DFT results

compound; symmetry; theory; remark; result
monoclinic Ag2ZnGeSe3Te; Cm, no. 8; PET-OMat-S (machine-learned potential); without LO-TO splitting; highest Γ-point phonon frequency 241 cm-1
orthorhombic Lu2ZnSi2; Immm, no. 71; hybrid DFT (HSE06); -; Debye characteristic temperature from elastic data 345.8 K
orthorhombic ordered Mg0.5Zn0.5LaIn; Cmcm, no. 63; PET-OMat-S (machine-learned potential); -; compression modulus 44 GPa
monoclinic BaNa2GeSSe3; Cm, no. 8; hybrid DFT (HSE06); -; V/N 27 Å3/atom
Ba2ZrSTe2Se; Immm; DFT (r2SCAN); -; theoretical minimum vertical band gap 0.328 eV
tetragonal Sn2GeC; I-42d, no. 122; SevenNet-0 (machine-learned potential); without LO-TO splitting; highest Γ-point phonon frequency 505 cm-1
trigonal SrSiVSbO8; P3, no. 143; hybrid DFT (HSE06); doubtful; direction-averaged hole mass mh (harmonic mean) 2.851 mₑ
orthorhombic Co2N (dicobalt nitride); Pnnm, no. 58; DFT (LDA); -; DOS within ~0.4 eV of EF 0.837 states/eV per atom